First-principles data

formula; space group; functional; result
La3Bi2Se (lanthanum bismuth selenide); P-3m1; r2SCAN+rVV10; "nearest neighbours (La–Se) 3.13 Å; nearest neighbours (La–Bi) 3.26 Å"
Pd7Bi2SbAs2; I4/mmm; r2SCAN meta-GGA; energy of formation -0.32 eV/atom
Ba13Au2; P-1; r2SCAN meta-GGA; net moment 0.01 μB/atom
intermetallic Ta3Rh4Cu; Pmma; r2SCAN meta-GGA; "unscreened plasma energy of free electrons 3.28 eV; least unscreened plasma energy over polarisations 3.15 eV; lowest plasmon 23.31 eV; sunlight absorbed by an opaque piece 38 %; daylight through a 10 nm film 16 %; width of hyperbolic range 0.00 eV"